Calculated properties

Formula	Space group	Case	Method	Longest Pt bond length in the first coordination shell [angstrom]	avg. transverse strain ε_T [%]
Ni₃Pt₂CoFe₂	Pmmm	uniaxial strain ε = -0.75% along [100]	DFT-PBEsol	2.590	0.255
PdPtGeSi	Pm	uniaxial strain ε = -2% along [001]	DFT-r2SCAN	3.097	0.741